Simulation summary

According to PET-OMat-S (machine-learned potential), Ti2CoPt2CuAl2 (#115) (remark: not the ground state) has an enthalpy of formation of -0.73 eV/atom.
At the r2SCAN level, SnTiCl6 (#225) shows a ρ_calc of 2.325 g cm⁻³, a ⟨d_NN⟩ of 2.404 Å, a unit cell dimension a of 10.27 Å and an average first-shell bond length around the Cl site of 2.349 Å.
According to BEEF-vdW, magnesium silicide (Mg2Si) (#62) has a N(E) within ~0.4 eV of E_F of 0.213 states/eV per atom.
At the LDA level, Ti5NbCo6 (Immm) shows a theoretical bandgap energy of 0.00 eV.
According to HSEsol, CaAl2ZrO6 (P4/mmm) (on the lattice of SrAl2ZrO6) has a theoretical lowest direct bandgap of 3.795 eV.
At the PBEsol level, Hf2Ir2Co2InGa (#115) (+1% isotropic strain within the (001) plane) shows an average volume per atom of 15.4 Å³ per atom.
According to r²SCAN-L, MgInSnSb (#99) (under uniaxial strain of +1.5% in the [001] direction, other dimensions fixed) has a strain energy of -1.051 meV atom⁻¹ and a σ (uniaxial, tension positive) of 0.611 GPa.
According to HSE06, Hf3In2 (#166) has a N(E) within ~0.2 eV of E_F of 0.623 states/eV per atom.